Simulation summary

In the lab, Cu2HgGeS4 (high-temperature orthorhombic, Pmn21) shows a band gap of 1.6 eV. With HSE06, we obtain for Cu2HgGeS4 (Pc, no. 7) a calculated band-gap energy of 1.36 eV.

Calculations on the (001) facet of Ir5ZnGa4 (P4/mmm, no. 123) with r2SCAN yield a surface formation energy of 1.73 J m⁻².

Calculations on KBa2As5 (Cmc2_1, no. 36) with r2SCAN+rVV10 yield a shear modulus μ of 17 GPa and an E of 44 GPa.

With r2SCAN, we obtain for the (104) facet of Tc3FeGa4 (P4/mmm, no. 123) a surface formation energy of 1.35 J m⁻².

With r2SCAN, we obtain for a He interstitial defect (He_i) in PtSnSe (P2_13, no. 198) (remark: in a cell of 12 atoms) a binding energy for single-He insertion of -1.69 eV and a relaxation volume Ω_rel of an interstitial helium atom of 6.8 Å3.

Calculations on interstitial S in BaNi12B6 (R-3m) with r2SCAN yield a relaxation volume Ω_rel of an interstitial sulfur atom of 18.2 Å3 and a S-induced change in net cell magnetic moment (one atom added) of 0.00 μ_B.

With a search for surface states (r2SCAN), we obtain for tetragonal lead titanium oxide (remark: may differ on a face or cut of like energy) a surface band gap (semilocal DFT) of 2.15 eV.

With HSE06, we obtain for CaMnSe2 (R-3m, no. 166) a calculated band-gap energy of 2.68 eV.

Calculations on the (11-1) surface of SrSeO3 (P21/m) with r2SCAN yield a surface formation energy of 0.33 J m⁻².

Calculations on CdIn4Sb4Se (R3m) with r2SCAN+rVV10 yield a V/N of 33.5 Å³/atom.

Calculations on the (10-11) facet of Sb2AsSe (R-3m, no. 166) with r2SCAN+rVV10 yield a surface formation energy of 0.21 J m⁻².

Calculations on Sc2PtGe (P21/m) with r2SCAN yield a ΔEf of -1.14 eV per atom.

Calculations on the (001) facet of La4Co2Sn5 (Amm2, no. 38) with r2SCAN yield a r2SCAN molecular adsorption energy of NH3 of -0.71 eV.

With r2SCAN+rVV10, we obtain for SnGeS3 (P2_1/c, no. 14) a sliding barrier ΔE_slide of 9.80 meV/Å² and an interlayer sliding barrier (at the harder gap if there are two) of 9.80 meV/Å².

Calculations on RbNi2S2 (I4/mmm) with r2SCAN yield a bulk modulus K of 48 GPa.

With r2SCAN, we obtain for Hf4ON (P2_1/c, no. 14) a bulk modulus K of 187 GPa.

With r2SCAN+rVV10, we obtain for the (100) facet of Zn4OS3 (P-43m, no. 215) a surface formation energy of 0.93 J m⁻².

Calculations on HfTa2N (P4/nmm) with r2SCAN yield a shear modulus μ of 84 GPa and an E of 225 GPa.

With r2SCAN+U, we obtain for RbFeTi3O8 (Cm) a ΔEf of -2.87 eV per atom.

Calculations on NbVO5 (P4/nmm, no. 129) with an optimally tuned hybrid (PBE-based, with a spin-orbit correction) yield a calculated difference between the minimum direct gap and the fundamental gap with the optimally tuned hybrid functional of 0.00 eV.

With the study of a defect (r2SCAN, against HSE06's band edges, with one trapped carrier's self-interaction removed), we obtain for a Li interstitial defect (Li_i) in GeSi7O16 (P3_121, no. 152) a defect formation energy E_f (EF at midgap, most favorable chemical potentials) of 0.15 eV and an interstitial incorporation energy of lithium from its elemental phase, with the Fermi level at the centre of the band gap of -2.17 eV.

Calculations on a neutral O vacancy (Vac_O) in V4Mo2O13 (C2/m, no. 12) (μ_O at the O-rich limit) with r2SCAN+U yield an E_f of 2.55 eV.

With r2SCAN, we obtain for ZrNbCu (P4/nmm, no. 129) a volumetric mass density of 7.83 g/cc, a signed distance to the hull of all other phases (positive above) of 33 meV atom⁻¹, a cohesive energy per atom of 5.40 eV per atom and a Fermi-level density of states of 0.84 per eV per atom.

Calculations on Sr3LaNb3O12 (R3, no. 146) with HSE06 yield a calculated band-gap energy of 4.73 eV.